DFT results

Q: What does ωB97M-V//r²SCAN+rVV10 give for the reaction N-H* + Ge2H6 → N-GeH2(GeH3)* + H2 on amorphous Si2N2O with surface coverages of 1.7 nm⁻² for NH2, 3.4 nm⁻² for OH and 3.4 nm⁻² for NH (simulation cell cross-section 1.18 nm²) (remark: not checked against measurements; its edge-sharing tetrahedra may be unusually reactive; one patch of a glass that a learned potential made; the slab has a lower form)?
A: The energy of the adsorbed products relative to the separated reactants is -0.05 eV and the ΔEr for non-interacting reactants going to non-interacting products is -0.05 eV.